Computed values

r²SCAN gives Nb impurity at the Σ9 (114)[1-10] symmetric tilt grain boundary in body-centered cubic Mo (one Mo atom replaced by solute per 0.84 nm² of GB, 2.6 Å from the boundary plane) (remark: this method missed its lab check) a segregation energy from a substitutional site in bulk Mo (negative if bound) of 0.03 eV.